We ran DFT (r2SCAN) on the (010) orthorhombic KPdPb surface in Pnma, no. 62 and found that its surface energy is 0.4 J/m2.
When the (331) cubic LaLuAg2 surface in Fm-3m, no. 225 is calculated with DFT (r2SCAN), the surface energy is 1.0 J/m2.
When the (111) cubic SrIr2 surface in Fd-3m, no. 227 (another cut) is calculated with DFT (PBE), the surface energy is 1.2 J/m2.
When the (110) marcasite-type ruthenium diantimonide surface is calculated with r2SCAN+rVV10, the surface energy is 1.5 J/m2.